Computed values

At the r2SCAN meta-GGA level, PbMgCdSn2S5 (Fmm2, No. 42) (I4mm site ordering, fraction of unlike pairs = 0%) (remark: doubtful: it includes the strain energy of another functional's geometry) shows an energy per atom referenced to the I4mm-ordered phase with 40% unlike pairs of 8.683 meV/atom.